Computed values

compound  method  remark  result
single Mo adatom on the Cu(100) surface whose outermost layer is one-quarter Co  PBEsol  not checked against measurements; a lower route may have been missed; functionals disagree on its spin; the added element's arrangement is assumed  lowest-barrier direction's hop activation energy 1.680 eV; energy barrier for the exchange mechanism with a surface atom 0.502 eV
single cobalt adatom on cobalt (0001) with a quarter-monolayer carbon coverage  RPBE  not checked against measurements; the added element's arrangement is assumed  lowest-barrier direction's hop activation energy 0.868 eV
isolated Co adatom on Mo(110) under 3% biaxial tensile strain  RPBE  not checked against measurements; functionals disagree on its spin  lowest-barrier direction's hop activation energy 0.431 eV
isolated Ru adatom on Ru(0001) with 0.25 ML of Co substituted into the surface layer  PBEsol  not checked against measurements; the added element's arrangement is assumed  lowest-barrier direction's hop activation energy 0.646 eV
individual copper adatom on the surface of monolayer 1T-HfS$_{2}$  rev-vdW-DF2  the same calculation in r2SCAN+rVV10 missed its lab check on barriers  lowest-barrier direction's hop activation energy 0.453 eV
a single Mn adatom on W(110)  r2SCAN+rVV10  this method missed its lab check on barriers  lowest-barrier direction's hop activation energy 0.344 eV
a single Mo adatom on one layer of pseudomorphic Ir on Rh(111)  r2SCAN+rVV10  not checked against measurements; the program warned about an electronic state; the slab's magnetism may be an artefact; the added element's arrangement is assumed  lowest-barrier direction's hop activation energy 0.533 eV
Ge_1 on Ir(111)  r2SCAN+rVV10  this method missed its lab check on barriers  lowest-barrier direction's hop activation energy 0.207 eV
a single Cu adatom on graphene  PBEsol  the same calculation in r2SCAN+rVV10 missed its lab check on barriers  lowest-barrier direction's hop activation energy 0.013 eV
single Au_ad on Si(111) with all top-layer Si atoms singly H-terminated  HSE06//r2SCAN+rVV10  the same calculation in r2SCAN+rVV10 missed its lab check on barriers; it has partly or wholly broken a bond of the surface  lowest-barrier direction's hop activation energy 0.652 eV
a single Rh adatom on bare ZrN(100)  rev-vdW-DF2  the same calculation in r2SCAN+rVV10 missed its lab check on barriers; the program warned about an electronic state  lowest-barrier direction's hop activation energy 0.843 eV
Pd_1 on clean TiN(100)  RPBE  the same calculation in r2SCAN+rVV10 missed its lab check on barriers; the program warned about an electronic state  lowest-barrier direction's hop activation energy 0.171 eV
a single Mo adatom on Ag(111)  r2SCAN+rVV10  this method missed its lab check on barriers  lowest-barrier direction's hop activation energy 0.035 eV
W_1 on Ta(110)  r2SCAN+rVV10  this method missed its lab check on barriers  lowest-barrier direction's hop activation energy 0.787 eV
Ru/β-Mo$_{2}$N(001) (single adatom, clean surface)  rev-vdW-DF2  the same calculation in r2SCAN+rVV10 missed its lab check on barriers  lowest-barrier direction's hop activation energy 0.856 eV
single Co adatom on monolayer h-BN  rev-vdW-DF2  the same calculation in r2SCAN+rVV10 missed its lab check on barriers  lowest-barrier direction's hop activation energy 0.118 eV